Computed values

Ga3 Ir4 La2 Zr1 (space group P$\bar{4}$m2) / r²SCAN / 5d-projected electron count per La site in the occupied bands 2.0 / occupied La 5d band centre relative to E$_{F}$ -2.79 eV / 4f-projected electron count per La site in the occupied bands 0.2 / occupied La 4f band centre relative to E$_{F}$ -1.99 eV / 4d-projected electron count per Zr site in the occupied bands 2.9 / occupied Zr 4d band centre relative to E$_{F}$ -2.73 eV
Hf2 Mn1 Ru1 (space group P4/mmm) / r²SCAN / 5d-projected electron count per Hf site in the occupied bands 3.0 / occupied Hf 5d band centre relative to E$_{F}$ -2.53 eV / 3d-projected electron count per Mn site in the occupied bands 5.8 / occupied Mn 3d band centre relative to E$_{F}$ -2.19 eV / 4d-projected electron count per Ru site in the occupied bands 7.4 / occupied Ru 4d band centre relative to E$_{F}$ -2.78 eV